PdAg5Au6 (space group C2/m) | r2SCAN meta-GGA | nearest-neighbour bond length d(Ag–Au): 2.87 Å | nearest-neighbour spacing d(Au–Au): 2.87 Å | nearest-neighbour bond length d(Pd–Au): 2.87 Å | nearest-neighbour spacing d(Ag–Ag): 2.88 Å